Simulation summary

At the r²SCAN+rVV10 level, the band of the antisymmetric Si-O stretch of O bonded to two Si (mixed with the rock of CH3 bonded to N; one mode per cell) at the reacting site after the step O-SiMe3* + SiH(NMe2)3 → O-SiH(NMe2)2* + SiMe3(NMe2) (earlier: SiMe3(NMe2) binds at O-H and loses NMe2 as HNMe2) on (101)-oriented alpha-cristobalite SiO2 with 4.9 Q3 Si-OH surface sites per nm² (supercell cross-section 1.6 nm²) (remark: not checked against measurements; the product may have lower forms) shows an infrared intensity per cell for polarization perpendicular to the surface of 190 km/mol. According to rev-vdW-DF2, the band of the bend of SiH bonded to Ge and two Si (2 modes per cell) beside the reacting site before the step Si2H6(g) → Si2H5* + H* (at two bonded surface atoms (bare Si and bare Ge)) on H/Si(110) (H-capped everywhere but the reacting site) (supercell cross-section 1.3 nm²) (remark: not checked against measurements) has an infrared intensity per cell for polarization perpendicular to the surface of 1.4 km/mol.